Computed values

regular Si-Si bond with added Cl near the SiO₂/Si(001) interface (model 3), depth in Si = 1.6 Å, relative to interface 1
functional: HSE06
remark: one site in one model; shallow levels aren't counted; the passivant doesn't stay bonded at the defect; the defect moves or rebonds away from this site; its depth differs with its charge
equilibrium trap charge state with EF at Ev of Si: 1 e
q at EF = E_CBM of Si: -1 e